Calculated properties

PBE+D3(BJ) predicts that an isolated sheet of Ge₂CO₂ (#119) (1 ML) has a cleavage energy of 0.37 J m-2.

PBE+D3(BJ) gives W₃MoSe₃S₃Te₂ (#6) an average volume per atom of 20.1 Å³ per atom.

DFT (PBEsol) predicts that a neutral Mn interstitial in Mn2Co21B6 (Fm-3m) (29-atom cell) (remark: doubtful) has a total spin moment per cell of 29.36 Bohr magnetons.

DFT (PBEsol) gives a neutral As vacancy (V(As)) (next to 2 Al and 2 Ga) in ordered Ga₀.₈Al₀.₂As (#44) (cell size N_atoms = 30) an average outward displacement of the defect's nearest neighbors of -0.298 Å and a maximum displacement of a host atom from its unrelaxed position of 0.343 Å.

PBE+SOC predicts that a (001)-oriented surface of FeSi-type AuBe (t_film = 7.0 Å) (remark: doubtful: it includes the strain energy of another functional's geometry) has a surface energy per unit area of 1.08 J m-2.

rev-vdW-DF2 predicts that Cd substituting for Al (next to 2 As and 2 P) in Al3PAs2 (Imm2) (1 in 15) has a calculated largest energy gap near the Fermi level of 1.421 eV and a calculated highest occupied to lowest unoccupied eigenvalue gap of 0.000 eV.

DFT (PBEsol) gives Ga₂AsCl (#31) a cell parameter a of 3.945 Å, a unit cell dimension b of 5.708 Å, a c-axis lattice parameter of 9.238 Å, a ρ of 3.989 g cm⁻³, a mean NN distance of 2.426 Å and a mean Cl–neighbor distance (3 nearest neighbors) of 2.539 Å.

PBE+D3 predicts that a (110)-oriented surface of ordered Ge₀.₅Si₀.₅O₂ (#109) (t_film = 6.5 Å) has an E_vac − E_VBM of 8.50 eV.

PET-OMAD-S (machine-learned potential) gives AgBiBa6N2 (P-6m2) a maximum zone-centre phonon frequency ω_max of the modelled cell of 417.6 cm⁻¹.

r²SCAN+D3(BJ) gives ordered Cd₀.₂₅Zn₀.₇₅Te (#6) an average high-frequency dielectric constant of 7.588 and a zero-frequency electronic refractive index (directional average) of 2.755.

SevenNet-0 (machine-learned potential) gives a (112̄0)-oriented surface of MgCd₃ZnTe₅ (#160) (t_film = 4.5 Å) a surface energy per unit area of 0.15 J m-2.

WC predicts that the (110) surface of rock-salt CsCl (Fm-3m) (12.5 Å film) has a surface energy per unit area of 0.23 J m-2.